Q: What does LDA give for a (1 0 0) slab of Y2Ni2Cu3 (No. 12) (4.4 Å thick film)?
A: The theoretical bandgap energy is 0.00 eV.

Q: What does r²SCAN give for a (1 1 0) slab of MnBiO4 (No. 141) (7.7 Å thick film)?
A: The theoretical bandgap energy is 0.00 eV.

Q: What does GGA-PBEsol give for TiVN (P3m1)?
A: The DOS near E_F (about ±0.4 eV) is 0.564 states/eV per atom.

Task: estimate the BEEF-vdW result for NiTa2Se6 (No. 12).
Answer: DOS near E_F (about ±0.2 eV) 0.190 states/eV per atom

Task: estimate the HSE result for Sr3CaZn2 (No. 99) (remark: doubtful: it includes the strain energy of another functional's geometry).
Answer: E_f -0.10 eV per atom

Q: What does r²SCAN give for a (1 0 1) slab of Ti2TaMn3 (No. 123) (11.3 Å thick film) (remark: doubtful)?
A: The surface energy per unit area is 3.14 J m-2.

Task: estimate the PET-OMat-S (machine-learned potential) result for a neutral La-on-Ga antisite (12-fold site) in LaAuGa5 (P4/mmm) (28-atom cell, from the pure elements).
Answer: defect formation energy -1.44 eV

Task: estimate the r²SCAN result for the (010) surface of Ti6C5O (C2/m) (9.1 Å film).
Answer: WF 4.01 eV